| formula | space group | functional | remark | result |
|---|---|---|---|---|
| MnFe2N3 | I-4m2 | r2SCAN meta-GGA | - | formation energy per atom -0.26 eV per atom |
| NaFeZr2F11 | C2/m | r2SCAN meta-GGA | - | formation energy per atom -3.59 eV per atom |
| NaNd2RuO6 | P21/c | HSE06 hybrid DFT | 4f levels left out | computed bandgap energy 2.77 eV |
| SnYb2S4 | Cmmm | r²SCAN+U | - | divalent-to-trivalent valence transition energy 0.44 eV per ion; (V_divalent − V_trivalent)/V_divalent 7.2 % |
| TaOsNa2O6 | C2/m | r2SCAN meta-GGA | - | volumetric mass density 7.44 g/cm³; cohesive energy 5.69 eV per atom; electronic density of states at the Fermi level N(E_F) 0.06 per eV per atom |
| PdBe2S3 | P42/mmc | r2SCAN meta-GGA | - | atomic volume 15.9 Å³ per atom |
| SnZrBa2O6 | Fm-3m | HSEsol | - | formation energy per atom -2.97 eV per atom |
| ThFe2Si2 | Fmmm | r2SCAN meta-GGA | - | volumetric mass density 8.13 g/cm³; decomposition energy ΔE_d (compound minus competing phases) 169 meV/atom; cohesive energy 5.29 eV per atom; electronic density of states at the Fermi level N(E_F) 0.44 per eV per atom |